When the carbon–carbon complex (C_N–C_N) in h-boron nitride (at the measured lattice, charge +1, spin 1/2, about C2v symmetry, nucleus: B with 2 N at 1.42 to 1.44 Å and 1 C at 1.54 Å, 1.54 Å from the atom with the most spin, mean of 2 alike) is calculated with r²SCAN on HSE06 geometries, the boron-11 quadrupole coupling constant (QCC) is 4.17 MHz and the atomic spin population (Voronoi partitioning) is 0.005 electrons.